monoclinic hafnium oxide, Nb(Hf)–V(O) center, O site in a shell of 3 Hf, mean radius 2.08 Å, charge states +2 and +1 with net moments of 1 μB and 0 μB respectively by r2SCAN (remark: the host also self-traps holes; such energies were too low in their lab check) => vertical emission energy for radiative capture of a hole by the defect in charge state +1 1.84 eV, vertical optical ionization energy, hole to the valence band, initial charge state +2 3.68 eV